[transition-state theory on rev-vdW-DF2//r2SCAN+rVV10] a-SiO2 with a surface OH coverage of 4.1 per nm², reaction Ru(tmm)(CO)3 → Ru(tmm)(CO)2* + CO (Ru(tmm)(CO)3 = tricarbonyl(trimethylenemethane)ruthenium) at a full inhibitor layer of HCOOH (bound by HCOOH + OH* → CHO2* + H2O; 4.1 per nm²), 1.45 nm² supercell, gas pressure 10 Pa (remark: not checked against measurements; one patch of a glass that a learned potential made; the separated products may be too high; the slab has a lower form; with estimated vibrations): −kB d ln k_des/d(1/T) of the gaseous product at 250 °C = 0.23 eV, log10 k_des (k_des in s⁻¹) for the gaseous product at 250 °C = 12.9